When an O vacancy (charge +1; the missing O was bonded to 2 Ga and 1 Zn; nearest metals Ga at 1.8 Å, Ga at 1.8 Å, Zn at 2.2 Å, Ga at 3.2 Å and In at 3.4 Å) in InGaZnO4 in a low-density amorphous state at 5.24 g/cm³ is calculated with LAK on r²SCAN geometries (remark: not checked against measurements; a learned potential made the glass; this form is never the stable one in HSE06), the standard deviation of the whole ESR pattern from In, Ga and H hyperfine splittings is 53.3 mT, the standard deviation of the whole ESR pattern from In, Ga and H hyperfine splittings (without the nucleus that adds most) is 18.9 mT and the participation ratio of the spin (as a share of a cell of about 170 atoms) is 0.052.